KLaTiO4 (P4/nmm) | r2SCAN | high-frequency dielectric constant: 4.17 | ionic dielectric constant: 19.7 | optical refractive index: 2.04 | birefringence: 0.106 | sub-gap reflectivity R: 0.117 | electronic polarizability: 12.2 Å³ per formula unit
Na3LiWO5 (P-1) | r2SCAN | high-frequency dielectric constant: 3.21 | ionic dielectric constant: 7.41 | optical refractive index: 1.79 | birefringence: 0.085 | sub-gap reflectivity R: 0.080 | electronic polarizability: 11.5 Å³ per formula unit
CuNbN2 (R-3m) | HSE06 | high-frequency dielectric constant: 11.9 | optical refractive index: 3.45 | birefringence: 0.556 | sub-gap reflectivity R: 0.303 | electronic polarizability: 9.28 Å³ per formula unit
MgC2S2O6F6 (R-3) | r²SCAN and r²SCAN+rVV10 | high-frequency dielectric constant: 2.11 | ionic dielectric constant: 1.16 | optical refractive index: 1.45 | birefringence: 0.009 | sub-gap reflectivity R: 0.034 | electronic polarizability: 13.8 Å³ per formula unit
Ag2PdCr2S6 (C2/m) | HSE06 | high-frequency dielectric constant: 8.20 | optical refractive index: 2.86 | birefringence: 0.511 | sub-gap reflectivity R: 0.233 | electronic polarizability: 37.9 Å³ per formula unit
LiLa(CO3)2 (C2/c) | HSE06 | high-frequency dielectric constant: 2.89 | optical refractive index: 1.70 | birefringence: 0.146 | sub-gap reflectivity R: 0.067 | electronic polarizability: 10.5 Å³ per formula unit
RbReO3S (P21/c) | HSE06 | high-frequency dielectric constant: 2.83 | optical refractive index: 1.68 | birefringence: 0.107 | sub-gap reflectivity R: 0.065 | electronic polarizability: 11.8 Å³ per formula unit
RbScHBP2O9 (P-1) | HSE06 | high-frequency dielectric constant: 2.57 | optical refractive index: 1.60 | birefringence: 0.022 | sub-gap reflectivity R: 0.054 | electronic polarizability: 15.2 Å³ per formula unit
Ba3ScB9O18 (P63/m) | HSE06 | high-frequency dielectric constant: 2.83 | optical refractive index: 1.68 | birefringence: 0.112 | sub-gap reflectivity R: 0.065 | electronic polarizability: 33.0 Å³ per formula unit
Ag2VO2(AsO4) (P-1) | r2SCAN | high-frequency dielectric constant: 4.76 | ionic dielectric constant: 12.0 | optical refractive index: 2.18 | birefringence: 0.176 | sub-gap reflectivity R: 0.138 | electronic polarizability: 17.3 Å³ per formula unit
InTeBr (P21/c) | HSE06 | high-frequency dielectric constant: 5.60 | optical refractive index: 2.37 | birefringence: 0.371 | sub-gap reflectivity R: 0.165 | electronic polarizability: 15.1 Å³ per formula unit
Bi3ScMo2O12 (C2/c) | r2SCAN | high-frequency dielectric constant: 5.08 | ionic dielectric constant: 20.0 | optical refractive index: 2.25 | birefringence: 0.070 | sub-gap reflectivity R: 0.149 | electronic polarizability: 35.0 Å³ per formula unit
SmSI (R-3m) | HSE06 | high-frequency dielectric constant: 4.73 | optical refractive index: 2.17 | birefringence: 0.144 | sub-gap reflectivity R: 0.137 | electronic polarizability: 13.0 Å³ per formula unit
AgRu(SO4)2 (C2/m) | r²SCAN and HSE06 | high-frequency dielectric constant: 3.30 | ionic dielectric constant: 4.62 | optical refractive index: 1.82 | birefringence: 0.133 | sub-gap reflectivity R: 0.084 | electronic polarizability: 15.8 Å³ per formula unit
(NH4)2SrFe(CN)6 (P21/c) | r²SCAN and r²SCAN+rVV10 | high-frequency dielectric constant: 2.74 | ionic dielectric constant: 3.05 | optical refractive index: 1.65 | birefringence: 0.013 | sub-gap reflectivity R: 0.061 | electronic polarizability: 25.8 Å³ per formula unit
RbBiF6 (R-3) | r2SCAN | high-frequency dielectric constant: 2.22 | ionic dielectric constant: 3.19 | optical refractive index: 1.49 | birefringence: 0.019 | sub-gap reflectivity R: 0.039 | electronic polarizability: 9.22 Å³ per formula unit
BaSeO3 (P21/m) | r2SCAN | high-frequency dielectric constant: 3.20 | ionic dielectric constant: 6.07 | optical refractive index: 1.79 | birefringence: 0.097 | sub-gap reflectivity R: 0.080 | electronic polarizability: 8.82 Å³ per formula unit
Cu4ZrS4 (I-42m) | r2SCAN | high-frequency dielectric constant: 8.10 | ionic dielectric constant: 1.61 | optical refractive index: 2.85 | birefringence: 0.046 | sub-gap reflectivity R: 0.230 | electronic polarizability: 27.7 Å³ per formula unit
Sr4Zn3F14 (P-62m) | r2SCAN (remark: has imaginary modes) | high-frequency dielectric constant: 2.33 | ionic dielectric constant: 8.96 | optical refractive index: 1.53 | birefringence: 0.005 | sub-gap reflectivity R: 0.043 | electronic polarizability: 20.7 Å³ per formula unit
SrCu2S2 (Pnma) | r2SCAN | high-frequency dielectric constant: 7.73 | ionic dielectric constant: 7.47 | optical refractive index: 2.78 | birefringence: 0.129 | sub-gap reflectivity R: 0.222 | electronic polarizability: 14.9 Å³ per formula unit
Zn5TeSe4 (I-4m2) | r2SCAN | high-frequency dielectric constant: 6.75 | ionic dielectric constant: 3.06 | optical refractive index: 2.60 | birefringence: 0.007 | sub-gap reflectivity R: 0.197 | electronic polarizability: 37.4 Å³ per formula unit
MnSnF6 (R-3) | HSE06 | high-frequency dielectric constant: 2.13 | optical refractive index: 1.46 | birefringence: 0.013 | sub-gap reflectivity R: 0.035 | electronic polarizability: 7.55 Å³ per formula unit
rhombohedral Ca3SiO5 (R3m) | r2SCAN | high-frequency dielectric constant: 3.04 | ionic dielectric constant: 6.51 | optical refractive index: 1.74 | birefringence: 0.002 | sub-gap reflectivity R: 0.073 | electronic polarizability: 11.8 Å³ per formula unit; vs experiment: refractive index = 1.722 (hexagonal, at 589 nm, in the basal plane), size of the birefringence = 0.006 (hatrurite, at 589 nm, approximate value, natural mineral)
Cs2CuBr4 (Pnma) | HSE06 | high-frequency dielectric constant: 3.21 | optical refractive index: 1.79 | birefringence: 0.102 | sub-gap reflectivity R: 0.081 | electronic polarizability: 25.6 Å³ per formula unit